Calculated properties

F interstitial in 1:1:2 (In:Ga:Zn) amorphous In-Ga-Zn oxide, defect charge -1, fluoride anion with one Zn–F bond of 2.27 Å and two In–F bonds of 2.29 and 2.31 Å by r²SCAN (remark: a learned potential made the glass) => wavenumber of the highest harmonic normal mode of the defect in a frozen host 316 cm-1, net Bader charge of that fluorine atom -0.81 e
gaseous SrCl2, name: strontium dichloride by ωB97M-V without VV10//ωB97X-D3(BJ) (remark: not checked against measurements) => rotationally averaged electronic polarisability in the static limit 8.93 Å^3
ZrO2:Zn (Pca2₁, 6.25% cation-site substitution, 3.12% of O sites vacant for charge balance), stress-free, one SQS (Zr30Zn2O62), homogeneous switching, polar layers become spacers and spacers become polar by r²SCAN+rVV10 (remark: this method missed its lab check; real films switch at far lower fields) => intrinsic coercive field for forward switching, from the steepest slope of the energy path 6.8 MV/cm, backward intrinsic coercive field (maximum-slope estimate from the switching path) 2.4 MV/cm
reduced-density amorphous InGaZnO4 (ρ = 5.53 g cm⁻³), 96 O atoms, melt-quench model no. 5, without defects by r²SCAN with semicore states (remark: such values missed their lab check; a learned potential made the glass) => site-averaged absolute value of C_Q for ¹⁷O (all O sites) 3.77 MHz, average absolute nuclear quadrupole coupling constant (C_Q) of ¹⁷O for the 50 sites with 3-fold metal coordination 4.79 MHz, average absolute nuclear quadrupole coupling constant (C_Q) of ¹⁷O for the 45 sites with 4-fold metal coordination 2.57 MHz
W(110) (clean surface), ordered monolayer of the phosphonic acid C11H25O3P (R-PO(OH)2 → RPO3H* + ½ H2, R = undecyl), 4.04 molecules per square nanometre, with 2 in the computational cell by optB88-vdW on rev-vdW-DF2 geometries (remark: not checked against measurements) => reaction energy per molecule relative to the uncoated surface and gas-phase molecules (negative = favorable) -3.99 eV
orthorhombic nickel monosilicide (space group Pnma), Au at an interstitial site by RPBE on r²SCAN geometries (remark: not checked against measurements; it pushes an atom of Ni off its site) => solution energy of Au relative to bulk Au 2.09 eV
Rh(CO)⁺ + Cl + 2e⁻ channel in electron ionization of gaseous RhCl(CO) by ωB97M-V//ωB97X-D3(BJ) (remark: not checked against measurements; a ground state's spin is unsure) => 0 K thermochemical limit for the reaction 10.97 eV
BaIrP (space group P213), r2SCAN structure by PBEsol + Boltzmann transport with a constant mean free path (remark: the same calculation in r2SCAN missed its lab check) => ordinary Hall coefficient for ω_cτ ≪ 1 at 295 K (R_H < 0 for electrons) 9.46 ×10⁻¹⁰ m³/C
gas-phase ion-pair formation e⁻ + Co(CO)(NO)(SMe2) → Co(CO)(SMe2)⁺ + NO⁻ + e⁻ by r²SCAN-D4//ωB97X-D3(BJ) (remark: not checked against measurements) => 0 K thermochemical limit for the reaction 8.33 eV
S⁻ + MoS2⁺ ion-pair channel of gas-phase MoS3 under electron impact by B2GP-PLYP-D3(BJ)//ωB97X-D3(BJ) (remark: not checked against measurements; the double hybrid and the other functionals disagree; spin-contaminated) => 0 K thermochemical limit for the reaction 11.16 eV
CH3CH* dissociation to CH2CH* + H* at the (111) surface of rhodium by r²SCAN+rVV10//rev-vdW-DF2 (remark: the same calculation in rev-vdW-DF2 missed its lab check; the slab's lower magnetic state isn't used) => E_a from the adsorbed reactant 0.55 eV
gaseous GaMe(OMe)⁻, singlet, anion of: methoxo(methyl)gallium by ωB97X-D3(BJ) => q_Hirshfeld(Ga) -0.12 e, methyl ligand charge (Hirshfeld) -0.39 e, methoxo ligand charge (Hirshfeld) -0.49 e